DFT results

Task: estimate the r2SCAN ΔSCF result for a Ga atom (with a share of the trapped electrons; neighbours O at 1.83, 1.86 and 1.96 Å; nearest metal In at 2.62 Å; 3.91 Å from the defect) at interstitial H (charge -1; as a hydroxyl; nearest metals Zn at 2.4 Å, Ga at 2.4 Å, Ga at 2.4 Å, Ga at 2.5 Å and Ga at 2.7 Å) in a-InGaZnO (In:Ga:Zn = 1:4:1) (remark: not checked against measurements; a learned potential made the glass; metals trap two of the electrons, and in HSE06 such forms are almost never as stable as charge +1; includes a lasting rearrangement of the glass; without the cell's charged background, about 0.2 eV higher per unit of positive charge).
Answer: ΔBE(Ga 2p) relative to the Ga mean in the defect-free film -0.71 eV

Q: What does HSE06 on r2SCAN geometries give for an O atom (bonded to 2 Ga and 2 Zn; 3.38 Å from the defect) at an O vacancy (charge +2; the missing O was bonded to 2 Ga and 1 Zn; nearest metals Ga at 1.6 Å, Ga at 2.0 Å, Zn at 2.4 Å, Ga at 3.3 Å and Zn at 3.3 Å) in a-InGaZnO (In:Ga:Zn = 1:3:6) (remark: such values missed their lab check; a learned potential made the glass; includes a lasting rearrangement of the glass)?
A: The nuclear quadrupole coupling constant C_Q of ¹⁷O is 1.75 MHz.

Q: What does detailed balance with unit sticking on rev-vdW-DF2 give for Al(dmap)(CH3)2 adsorbed on Al-terminated Ni2Al3(10-11) (dmap: 1-dimethylamino-2-propoxide) (remark: this method missed its lab check on binding energies)?
A: The common logarithm of the desorption rate coefficient k_des in s⁻¹ at 200 °C is 2.3, the common logarithm of the desorption rate coefficient k_des in s⁻¹ at 300 °C is 5.0 and the common logarithm of the desorption rate coefficient k_des in s⁻¹ at 400 °C is 6.9.

Q: What does DFT (r2SCAN) give for an In atom (bonded to 6 O at 2.09 to 2.24 Å) in amorphous In-Ga-Zn oxide (In:Ga:Zn = 1:1:4) (defect-free, quenched sample 5) (remark: such values missed their lab check, which had only other elements; a learned potential made the glass)?
A: The nuclear quadrupole interaction constant C_Q(¹¹⁵In) is -165 MHz and the quadrupolar asymmetry parameter ηQ is 0.78.

Task: estimate the PBEsol on HSE06 geometries result for Cd at the Sn position (CdSn) in rutile tin(IV) oxide (#136) (charge 0, spin 1, about D2h symmetry, nucleus: O with 2 Sn at 2.04 Å and 1 Cd at 2.12 Å, 3.02 Å from the atom with the most spin, mean of 2 alike).
Answer: ¹⁷O A_iso -16.3 MHz, electron–nuclear dipolar coupling constant T for ¹⁷O (A∥ = A_iso + 2T) -14.4 MHz, ¹⁷O nuclear quadrupole coupling e²Qq/h 7.76 MHz and N↑ − N↓ in the atom's Voronoi cell 0.184 electrons

Task: estimate the RPBE result for substitutional As on Si sites at the (114)[1-10] symmetric tilt grain boundary of C11b-WSi2 (0.82 nm² per solute atom) (remark: not checked against measurements).
Answer: Rice-Wang embrittlement energy per solute atom, signed negative for embrittlers and positive for cohesion enhancers, solute not redistributed after cleavage -0.44 eV

Task: estimate the ωB97M-V//ωB97X-D3(BJ) result for gaseous GaMe2(thf) (name: dimethyl(tetrahydrofuran)gallium) (remark: not checked against measurements).
Answer: adiabatic ionization energy 4.58 eV

Task: estimate the rev-vdW-DF2//r2SCAN+rVV10 result for the reaction HCl(g) → Cl(surface) + 1/2 H2(g) on Pd(100) + 3.3 Cl/nm² (adsorbed on the bare surface) (simulation cell with a 1.21 nm² cross-section parallel to the surface) (remark: r2SCAN+rVV10 missed its lab check; its electronic state is in doubt; r2SCAN+rVV10's magnetism here may be an artefact).
Answer: mean reaction energy between zero coverage and this coverage -1.20 eV

Q: What does hybrid DFT (HSE06) give for interstitial-type Ga defect near the boundary of non-crystalline Al2O3 on non-crystalline InGaZn4O7 (z = 4.6 Å into a-Al2O3 (z = 0 at interface 2), nearest bonded atoms 4 O at q = +3 and 1 O at q = +1) (remark: one site in one model; one charge is only metastable; includes a wider rearrangement of the stack; the defect moves or rebonds away from this site; not converged with the cell's size; its depth differs with its charge; this method missed its lab check)?
A: The +3/+1 trap level above the valence band edge of amorphous Al2O3 is 3.69 eV and the thermodynamic transition level (+3/+1), energy below the conduction band minimum of amorphous Al2O3 is 1.74 eV.

Q: What does DFT (r2SCAN) give for Sc-substituted GaAs (F-43m, 3.12% Sc occupancy on the Ga site, 6.9×10²⁰ cm⁻³) (r2SCAN cell size and shape kept as before doping, periodically spaced neutral dopants, local point group -43m) (remark: not checked against measurements)?
A: The mean NN distance dNN of Sc is 2.588 Å, the Sc off-center displacement is 0.00 Å and the mean radius R1 of the replaced atom's first coordination shell in the dopant-free host is 2.454 Å.

Task: estimate the r2SCAN molecular dynamics result for the recoil ejection of H from the surface of Si(100)(2×1) with H–Si–Si–H dimers after taking up 5.1 × 10¹⁴ HCl/cm² (H atom 1.55 Å below the topmost atom, with 1 H-Si bond to the surface, recoil along the outward surface normal, 1.18 nm² cell, 0 K) (remark: this method missed its lab check on differences between elements' cohesive energies).
Answer: critical recoil energy 4.02 eV and ratio of the recoil energy threshold to the removal energy with atoms held fixed 1.06

Q: What does DFT (r2SCAN) give for an O atom (bonded to 3 In and 1 Ga; 3.54 Å from the defect) at interstitial H (charge -1; as a hydroxyl; nearest metals In at 2.5 Å, In at 2.5 Å, In at 2.8 Å, In at 3.0 Å and In at 3.3 Å) in amorphous In-Ga mixed oxide with a molar In-to-Ga ratio of 3:1 (remark: such values missed their lab check; a learned potential made the glass; it may ionize in a larger cell; metals trap two of the electrons, and in HSE06 such forms are almost never as stable as charge +1; includes a lasting rearrangement of the glass)?
A: The nuclear quadrupole coupling constant C_Q of ¹⁷O is 2.19 MHz and the quadrupolar asymmetry parameter ηQ is 0.13.

Task: estimate the r2SCAN+rVV10 result for MeOH adsorbed on Ge(100)-(2×1), with one SH and one H on each dimer, and every SH on the same side of the row (non-dissociative adsorption, θ = 0.78 nm⁻²).
Answer: total Bader charge summed over the adsorbate atoms, net of nuclear charge -0.02 e and adsorption-induced vacuum level shift -0.23 eV

Task: estimate the rev-vdW-DF2 result for the reaction MoCp(CO)2(NO)* → MoCp(CO)2* + NO* on Mo(321) precovered with 10.8 H per nm² (1.67 nm² of surface per periodic cell) (remark: a lower path, on which other bonds change too, may exist).
Answer: d(Mo–N) at the transition state for the bond being cleaved 3.10 Å, imaginary frequency of the transition state (magnitude, rigid slab) 42 cm-1, net QTAIM charge on the adsorbate in the transition state -3.49 e and ΔE_ZPE‡ for the forward reaction -0.03 eV

Q: What does RPBE on r2SCAN geometries give for vacancy-mediated Zn diffusion in TiTaN2 (#141) (ordered-alloy cell, substitutional defect at N as a complex with a N monovacancy) (remark: the same calculation in r2SCAN missed its lab check)?
A: The activation energy of diffusion at a fixed vacancy concentration is 1.97 eV.

Task: estimate the HSE06 on r2SCAN geometries result for an O atom (bonded to 4 Zn; 3.85 Å from the defect) at two interstitial H from a split H2 (charge 0; as one H on metal and a hydroxyl; the metals nearest to either H are Zn at 1.6 Å, Zn at 2.4 Å, Zn at 2.4 Å, Zn at 2.5 Å and In at 2.6 Å) in amorphous In-Zn mixed oxide with a molar In-to-Zn ratio of 1:2 (remark: such values missed their lab check; a learned potential made the glass).
Answer: nuclear quadrupole coupling constant C_Q of ¹⁷O -2.62 MHz

Task: estimate the r2SCAN on HSE06 geometries result for Sr on Hf's site next to interstitial H in HfO2 (Pca21) (charge 0, spin 1/2, about C1 symmetry, nucleus: O with 1 O at 2.06 Å, 2 Hf at 2.08 to 2.09 Å and 1 Sr at 2.32 Å, with the most spin) (remark: this charge is never the stable one; the electron may be partly the host's own; in a test radical the isotropic part was over 25% off the all-electron value).
Answer: ¹⁷O A_iso -87.0 MHz and electron–nuclear dipolar coupling constant T for ¹⁷O (A∥ = A_iso + 2T) -91.5 MHz

Task: estimate the DD-RSH-CAM result for Ba at the In position (BaIn) in ordered In0.5Al0.5P (#115) (remark: this method missed its lab check).
Answer: most positive thermodynamically stable charge state 1 e and lowest stable charge state -1 e

Task: estimate the ωB97M-V//ωB97X-D3(BJ) result for the gas-phase dissociation ScCp2H⁻ → ScCp2 + H⁻ (remark: not checked against measurements).
Answer: dissociation energy at 0 K 2.39 eV

Q: What does DD-PBE0 on HSE06 geometries give for the O–S complex (O_i–S_O) in α-quartz silicon(IV) oxide (charge -1, spin 1/2, about C1 symmetry, nucleus: O with 2 Si at 1.60 to 1.64 Å, 3.03 Å from the atom with the most spin) (remark: this charge is never the stable one)?
A: The ¹⁷O A_iso is -2.21 MHz, the electron–nuclear dipolar coupling constant T for ¹⁷O (A∥ = A_iso + 2T) is -1.49 MHz, the ¹⁷O nuclear quadrupole coupling e²Qq/h is -5.85 MHz and the N↑ − N↓ in the atom's Voronoi cell is 0.010 electrons.

Q: What does DFT (r2SCAN) give for heavily C-doped AlN (P6₃mc) at a doping level of 6.7×10²⁰ cm⁻³ (1.39% of Al replaced) (periodic neutral dopants, r2SCAN lattice of the undoped material, dopant site symmetry m, SOC not included) (remark: not checked against measurements; another form is close in energy, and other methods may prefer it)?
A: The calculated Ē_IB,maj − E_VBM of the lowest in-gap impurity band is 0.90 eV, the calculated minimum energy of the lowest spin-majority impurity band in the band gap, measured from the valence band maximum is 0.89 eV, the calculated majority-spin lowest impurity band in the gap, top above the valence band maximum is 0.92 eV, the occupancy of the lowest majority-spin impurity band in the band gap is 100 %, the C-projected weight of the lowest spin-majority gap impurity band is 1 % and the fraction on the neighbours of C of the lowest majority-spin impurity band in the gap is 67 %.

Task: estimate the RPBE + defect scattering theory result for the vacancy–O complex (V_Al–O_i) in Al3Li (#221) (remark: not checked against measurements).
Answer: residual resistivity increase per at.% of defects, dilute limit 11.6 μΩ cm per at.%

Task: estimate the HISS result for an O vacancy near the interface of amorphous ZrO2 on amorphous Al2O3 (0.0 Å into the amorphous Al2O3 from interface 1, at a site bonded to 2 Al + 1 Zr) (remark: one site in one model; not converged with the cell's size; an unsure charge correction; a lower structure may be missing; the same calculation in HSE06 missed its lab check).
Answer: +2/+1 trap level above the valence band edge of amorphous ZrO2 5.19 eV

Q: What does hybrid DFT (HSE06) give for Pb on Si's site in HfSiO4 (I41/amd) (remark: spin-orbit coupling matters here, and is left out; a charge may not be stable; the carriers may be the host's own; the host's gap may be too narrow)?
A: The (3+/4+) CTL above the VBM is 0.26 eV and the (3+/4+) CTL below the CBM is 6.99 eV.

Task: estimate the PBEsol ΔSCF on r2SCAN geometries result for the Hf–Ca complex (HfAl–CaLa) in rhombohedral lanthanum aluminium oxide (#167) (charge 0, atom: Hf with 6 O at 2.00 to 2.04 Å, part of the defect) (remark: such values missed their lab check, which had only other elements; the frozen core may make Hf's shifts 10 to 20% too large).
Answer: Hf 4f core-level shift with respect to Hf_Al in the +1 charge state -0.14 eV

Q: What does ωB97M-V//ωB97X-D3(BJ) give for the gas-phase dissociative electron attachment e⁻ + ZrCl4(NCMe) → ZrCl3(NCMe)⁻ + Cl (NCMe: acetonitrile) (remark: not checked against measurements)?
A: The thermochemical onset at 0 K is 1.72 eV.

Task: estimate the LAK with a full core hole on r2SCAN geometries result for an O atom (neighbours Zn at 1.95 Å (which has 4 O), Zn at 1.96 Å (4 O), Zn at 2.00 Å (4 O), Ga at 2.11 Å (5 O)) in amorphous Ga-Zn mixed oxide with a molar Ga-to-Zn ratio of 1:5 (melt-quench model no. 3, without defects, 1 eV smearing, energy calibration from the experimental ZnO peak position) (remark: not checked against measurements; a learned potential made the glass).
Answer: O K-edge absorption intensity at the top of peak 1 of 2 (as a cross section) 1.15 Mb and X-ray absorption cross-section σ at the 2nd of 2 O K-edge peaks 0.49 Mb

Q: What does ωB97M-V/C-PCM//B3LYP-D4 give for aqueous OH⁻ attack breaking the Si-O bond of Si(GeH3)3-OH (SiGe cluster model) (1 M etchant, 3 more waters treated explicitly, associative channel) (remark: this method missed its lab check)?
A: The ΔG(separated reactants → reactant complex) at 25 °C is -17.3 kJ mol⁻¹, the G_rel of the Si–O bond-forming, H-transfer transition state TS1 (25 °C, zero at separated reactants) is 33.6 kJ mol⁻¹, the G_rel of the intermediate (adduct, 25 °C, separated reactants as reference) is -7.2 kJ mol⁻¹, the ΔG_TS2 (Si-O breaking + H transfer, T = 25 °C, relative to the free reactants) is 31.9 kJ mol⁻¹ and the relative Gibbs energy of the post-reaction complex (25 °C, separated reactants as zero) is -19.3 kJ mol⁻¹.

Q: What does PBEsol ΔSCF on r2SCAN+rVV10 geometries give for a Br atom (bonded to 3 W of the surface; one of 2 alike) of reacted Br2 (split into 2 × Br (on W)) on bare W(110) slab (0.88 nm⁻² coverage) (remark: its lab check passed, but had no case like this; other products may be lower)?
A: The Br 3d5/2 core-level binding energy (CLBE, Fermi-level reference, aligned to one measured peak) is 69.89 eV.

Q: What does PBE0-D3(BJ)//ωB97X-D3(BJ) give for the gas-phase ion-pair formation e⁻ + Nb(NMe2)2 → Nb(NMe2)⁻ + NMe2⁺ (rearranged) + e⁻ (remark: not checked against measurements)?
A: The thermochemical onset at 0 K is 8.95 eV.

Q: What does harmonic transition-state theory on r2SCAN+rVV10//rev-vdW-DF2 give for *Rh(CH2CHCH2)(CO)2 → *Rh(CH2CHCH)(CO)2 + *H on Rh(111) predosed with oxygen to 7.9 atoms nm⁻² (1.01 nm² of surface per periodic cell) (remark: the same calculation in rev-vdW-DF2 missed its lab check on clean surfaces' barriers; the barrier may be too high, as the path starts above the reactants' lowest state; the layer rearranges into a higher form than its reference, and a lower one may exist; the search may have missed a lower arrangement of the layer; the slab's lower magnetic state isn't used; may be too fast, as any rise to the separated fragments isn't counted)?
A: The base-10 logarithm of the reaction probability per incident gas molecule at 300 °C, if not blocked by the layer is 0.0.

Q: What does DFT (r2SCAN) give for the substitutional Co-S pair (both on Cu sites) in Cu (copper) (#225) (108-site cell, d_pair = 4.39 Å, site-to-site distance 4.37 Å, 2 host neighbors in common)?
A: The change in total relaxation volume on association of the two defects is -0.3 Å3, the max. displacement of a matrix atom is 0.04 Å, the net Bader charge of cobalt is 0.20 e, the shortest Co-Cu interatomic distance is 2.52 Å, the off-centre shift of cobalt relative to its lattice site is 0.00 Å and the net Bader charge of sulfur is -0.75 e.